Crystal; Space group; Theory; Remark; Result
In2Ga2STeSe2; #6; HSE06+D3(BJ); -; "hole mass (harmonic mean over directions) 0.295 m_e; shear modulus (Hill average) 19.58 GPa; Young's modulus (Hill average) 48.39 GPa; highest zone-centre vibration of the computed cell 309.6 cm⁻¹; energy of mixing from In2Ga2SSe3 and In2Ga2STe3 in the Pm structure 8.600 meV/atom; Poisson's ratio (Hill average) 0.236"
KBaSb; #129; GGA-PBEsol; doubtful; hole mass (harmonic mean over directions) 0.959 m_e
Pb2Zn2S3Se; #156; TASK; -; hole mass (harmonic mean over directions) 0.514 m_e
BaCd2F6; #71; r²SCAN; doubtful; hole mass (harmonic mean over directions) 4.655 m_e
CsCa2TaO5; #71; r2SCAN+D3(BJ)-ATM; doubtful; hole mass (harmonic mean over directions) 1.826 m_e
Be3MgSeTe3; R3m; r2SCAN+rVV10; -; hole mass (harmonic mean over directions) 0.445 m_e
Li2BaCaSb2; P-3m1; r²SCAN; -; hole mass (harmonic mean over directions) 0.207 m_e
Sr3STe2; P-3m1; mTASK; -; hole mass (harmonic mean over directions) 0.536 m_e